Calculated properties

1. L21 Co2TiSi: r²SCAN αV/3 at 300 K (r2SCAN, full QHA) 8.3 ×10⁻⁶ K⁻¹, fraction of the positive contribution to thermal expansion canceled by modes with negative Grüneisen parameters at 300 K (r2SCAN) 0.00 %
2. pilsenite (Bi4Te3) (R-3m): r2SCAN+rVV10 αV/3 at 300 K (r2SCAN, full QHA) 15.5 ×10⁻⁶ K⁻¹, absolute ratio of negative- to positive-Grüneisen mode contributions to thermal expansion at 300 K, calculated with vdW-corrected r²SCAN 0.00 %